{"compound": "C", "space_group": "Fd-3m", "system": "Mg on C's site, charge +1, spin 3/2, about Td symmetry, nucleus: C with 4 C at 1.49 to 1.55 Å, 1.49 Å from the atom with the most spin, mean of 12 alike", "method": "PBEsol on HSE06 geometries", "isotropic HFCC for ¹³C [MHz]": -3.77, "axial component b of the carbon-13 hyperfine tensor (A∥ = a + 2b) [MHz]": 0.98, "atomic spin population (Voronoi partitioning) [electrons]": 0.018}
{"compound": "4H-CSi", "system": "vacancy-oxygen pair (V_{Si}–O_{i}), 4H polytype, charge -1, spin 1/2, on the hexagonal site of Si, about Cs symmetry, nucleus: C with 4 Si at 1.88 to 1.90 Å, 2.87 Å from the atom with the most spin", "method": "r²SCAN on HSE06 geometries", "remark": "in a test radical the isotropic part was over 25% off the all-electron value", "isotropic HFCC for ¹³C [MHz]": 13.9, "axial component b of the carbon-13 hyperfine tensor (A∥ = a + 2b) [MHz]": 2.87}